Compound	System	Method	Remark	Result
isolated system of one neutral cesium atom and one neutral iridium atom	lowest electronic state found, spin-unrestricted	scalar-relativistic r2SCAN	-	N_α − N_β at R = 0.4 Å 2; N_α − N_β at R = 0.45 Å 2; N_α − N_β at R = 0.5 Å 2; N_α − N_β at R = 0.6 Å 2; N_α − N_β at R = 0.7 Å 2; N_α − N_β at R = 0.8 Å 2
H transfer to the surface, AlH3(N(CH3)3)* → AlH2(N(CH3)3)* + H*, on Cu(111)	-	RPBE//rev-vdW-DF2	this method puts whole depositions too far uphill	Δ_rE for separately adsorbed species -0.13 eV
InGaZnO4 in the amorphous phase	O atom (bonded to 1 In and 2 Ga; 3.90 Å from the defect) at an O vacancy (charge +2; the missing O was bonded to 1 In, 2 Ga and 1 Zn; nearest metals In at 2.3 Å, Zn at 2.3 Å, Ga at 2.4 Å, Ga at 2.7 Å and Ga at 2.9 Å)	r²SCAN	such values missed their lab check; a learned potential made the glass; includes a lasting rearrangement of the glass	nuclear quadrupole coupling constant C_Q of ¹⁷O 5.55 MHz; η_Q 0.02
an O vacancy near the interface of amorphous Al2O3 on β-Ga2O3(-201)	1.1 Å into the β-Ga2O3 from interface 1, total charge 0, reaction: the O vacancy + H2 → 2 H on its cations	HISS + transition-state theory with a kT/h prefactor	one path at one site in one model; not checked against measurements	base-10 logarithm of the reverse rate constant (s⁻¹) including zero-point energy at 125 °C -5.5; base-10 logarithm of the reverse rate constant (s⁻¹) including zero-point energy at 400 °C 2.2